Computed values

CCSD(T)//ωB97X-D3(BJ) predicts that the gas-phase ion-pair formation e⁻ + ZnCl2(NH3) → ZnCl(NH3)⁺ + Cl⁻ + e⁻ (remark: not checked against measurements) has a 0 K thermochemical limit for the reaction of 7.21 eV.
PBE0-D3(BJ)//ωB97X-D3(BJ) gives gaseous GeH3Br (name: bromogermane) (remark: not checked against measurements) an adiabatic IP of 10.17 eV, an adiabatic electron affinity of 0.45 eV and an anion vertical detachment energy of 2.20 eV.
transition-state theory on r2SCAN+rVV10 predicts that the reaction Ga-O + H2 → Ga-H + H-O of one molecule with one Ga-O bond in vitreous InGaZnO4 (at one 2.01 Å bond picked as typical, with the attacked Ga bonded to 5 O, and the leaving O to 2 Ga and 2 Zn at angles of 89°, 106° and 126° to the bond) (remark: not checked against measurements; a learned potential made the glass; other bonds change too; the search is unsure in glasses with a metal; reducing the cations instead may be far more favourable; no tunnelling or back reaction) has a log10 rate coefficient (s⁻¹, molecule already at the bond, 400 °C) of 11.3, a lg r at 400 °C (reaction frequency r per bond in s⁻¹, gas uptake equilibrated at 1 bar) of -9.6, a log10 rate coefficient (s⁻¹, molecule already at the bond, 900 °C) of 12.0 and a lg r at 900 °C (reaction frequency r per bond in s⁻¹, gas uptake equilibrated at 1 bar) of -2.8.
r2SCAN with HSE06 band edges gives an interstitial zinc atom (Zn_i) in TiZrPb2O6 (space group R3m, no. 160) (in the growth that favours it most, with chemical potentials relative to the elements of -0.79 eV for Zn) (remark: a lower state may be missing; not checked against measurements) a charge-state +2 formation energy (E_F at the VB maximum) of -2.41 eV, a charge-state 0 formation energy (E_F at the VB maximum) of 4.34 eV and a midgap formation energy of 1.47 eV.
r²SCAN gives the CsCl-type RuAl(110) / about 10 Å of melt-quenched W2C / CsCl-type RuAl(110) junction (the lowest in energy of 3 small samples, listed from the bottom up, close-packed rows parallel) (remark: this method missed its lab check; a learned potential made the glass; it has moments that may be an artifact) a rigid work of separation at the weakest rigid cut of 4.57 J m-2, a relaxed work of separation at the weakest rigid cut of 4.39 J m-2, a rigid work of separation (between the lower RuAl and the W2C) of 5.52 J/m² and a rigid work of separation (between the W2C and the upper RuAl) of 5.31 J/m².
LDA predicts that wurtzite BeO with Zn on 8.33% of the cation sites (stress-free, one quasi-random Be44Zn4O48 cell) (remark: not checked against measurements) has a longitudinal sound velocity v_33^D of 11.47 km s⁻¹.
r2SCAN+rVV10 gives a free-standing rock-salt (Fm-3m) GaN(100) slab with 8 cation layers (bare) (remark: not checked against measurements) a bond length averaged over cation layer 1 as counted from each of the two surfaces of 2.100 angstrom, a bond length averaged over cation layer 2 as counted from each of the two surfaces of 2.110 angstrom, a bond length averaged over cation layer 3 as counted from each of the two surfaces of 2.107 angstrom and a bond length averaged over cation layer 4 as counted from each of the two surfaces of 2.108 angstrom.
TASK gives hexagonal NbB2 (remark: not checked against measurements) a combined area of the spin-up and spin-down Fermi surfaces of 50.0 Å⁻², an average Fermi velocity of 9.62 ×10⁵ m/s and an electronic density of states at the Fermi energy, N(E_F) of 0.318 states/(eV atom).
DD-r2SCAN predicts that Ir on Si's site in 4H-SiC (space group P63mc) (in its lowest form at each charge) (remark: not checked against measurements) has a relaxation volume (charge state +1, electron reservoir at the VBM) of 5.6 Å³, a defect relaxation volume in charge state +1 at E_F = E_CBM of 6.0 Å³, a formation energy shift per percent of tensile biaxial (001) strain, q = +1, at E_F = E_V of -184 meV/% and a dE^f/dε under [100] uniaxial tension, charge state +1, E_F = E_V of -73 meV/%.
r²SCAN predicts that Zn substituting for Cu at the (101)[010] symmetric tilt grain boundary in θ-CuAl2 (1.08 solute atoms per nm²) (remark: a lower structure of the clean boundary exists; the solute's site lies off the boundary plane) has a smallest distance between an zinc atom and any copper atom of 2.48 angstrom, a smallest distance between an zinc atom and any aluminum atom of 2.53 angstrom and a segregation-induced normal expansion of the grain boundary, relative to the undecorated boundary of 0.02 angstrom.
ωB97M-V//ωB97X-D3(BJ) predicts that the gas-phase oxidative addition CoCp(CO) + CH3OH → CoH(CH3O)Cp(CO) has a singlet-path transmission coefficient κ (Eckart tunneling, highest TS, 100 °C) of 2.4, a singlet-path transmission coefficient κ (Eckart tunneling, highest TS, 200 °C) of 1.7, a singlet-path transmission coefficient κ (Eckart tunneling, highest TS, 300 °C) of 1.4 and a singlet-path transmission coefficient κ (Eckart tunneling, highest TS, 400 °C) of 1.3.
r2SCAN+rVV10 gives the reaction Si-O + HCl → Si-Cl + H-O of one molecule with one Si-O bond in amorphous organosilicate dielectric (SiCOH) containing one -CH3 group per silicon atom (simulated as Si22C22O33H66) (at one 1.65 Å bond picked for a low product, with the attacked Si bonded to 3 O and 1 C, and the leaving O to 2 Si at an angle of 128° to the bond, at the transition state) (remark: the glass is a bond-switching model) a QTAIM charge of the attacked Si center of 3.02 e, a Bader charge of the leaving oxygen of -1.50 e, an AIM charge on the chlorine atom from the reactant molecule of -0.74 e and a q_Bader(transferred H) of 0.65 e.
transition-state theory on HSE06-D3(BJ)//r2SCAN+rVV10 predicts that the reaction [C11H19O2]* + Mo(CO)6 → [C11H19O2]Mo(CO)5* + CO at a full inhibitor layer of 2,2,6,6-tetramethyl-3,5-heptanedione (enol) (bound by Hthd + OH* → C11H19O2* + H2O; 1.8 per nm²) on amorphous Al2O3 surface with an OH density of 7.2 nm⁻² (1.11 nm² cell, gas at 10 Pa) (remark: not checked against measurements; one patch of a glass that a learned potential made; the slab has a lower form; with estimated vibrations) has a log10(net TOF / s⁻¹) at 150 °C, without competing reactions of -20.4, a log10(net TOF / s⁻¹) at 250 °C, without competing reactions of -16.6 and a log10(net TOF / s⁻¹) at 350 °C, without competing reactions of -13.9.
CCSD(T)//PBE0-D3(BJ) gives the gas-phase reaction Ru(EtCp)(dmpd) → Ru(dmpd) + EtCp (dmpd: 2,4-dimethylpentadienyl) (remark: not checked against measurements) a reaction enthalpy Δ_rH at T = 298 K of 540.9 kJ mol⁻¹.
B2GP-PLYP-D3(BJ)//ωB97X-D3(BJ) predicts that gaseous GaMe3(OH2) (name: aquatrimethylgallium) (remark: not checked against measurements) has a first vertical ionization energy of 9.04 eV and an adiabatic IP of 7.85 eV.
optB88-vdW//rev-vdW-DF2 predicts that the H-transfer step from adsorbed CH2CHCH2 to the Ru(0001) surface, CH2CHCH2* → CH2CCH2* + H* (remark: the same calculation in rev-vdW-DF2 missed its lab check) has a transition-state energy relative to the adsorbed reactant of 0.36 eV.